First-principles data

[DSH] 6H-ZnS [P63mc], Sc substituting for Zn (site 2 of 3), 1 in 18 (remark: doubtful: the k-mesh, or the interpolation on it, may be too coarse): calculated largest energy gap near the Fermi level = 3.340 eV, largest single-site spin moment (m_max) = 0.410 μ_B [experiment: undoped ZnS (6H, P63mc): band gap 3.84 eV]
[DSH] HfSn₂GeO₈ [Immm], neutral point defect V_O (next to 1 Ge, 1 Hf and 1 Sn), 24-atom cell: calculated largest energy gap near the Fermi level = 3.673 eV, calculated E_LUMO − E_HOMO = 3.673 eV